Mn₂CoMg in F4̄3m was studied in PBEsol+SOC (remark: not the ground state), where its net moment equals 1.90 μB/atom.
A sheet of CrAsS4 (on the lattice of CrPS4) was studied in DFT (PBEsol), where its net moment equals 0.50 μB/atom.